When tetragonal MgCs2I4 in I4/mmm is calculated with LDA, the hole mass (harmonic mean over directions) is 0.893 m_e.
When rhombohedral ordered PbSe0.8Te0.2 in R-3m (under 8 GPa pressure) is calculated with GFN1-xTB (tight binding), the volume is 24.9 Å³ per atom.
When orthorhombic PtSiS in Pca21 (under 15 GPa pressure) is calculated with r2SCAN, the longest distance from S to its first shell of neighbours is 2.420 Å and the change in volume is -7.560 %.
When orthorhombic IF3 in Cmc21 is calculated with rVV10 (remark: doubtful: the cell's symmetry or starting geometry may have kept it from a lower structure), the lowest optical phonon at the zone centre (negative if imaginary) is 23.92 cm⁻¹.